Calculations on a S-for-Br substitution in a sheet of CdMn₂Br₆ (1 of 24 replaced) with HSE yield a valence band maximum below the vacuum level of 6.92 eV.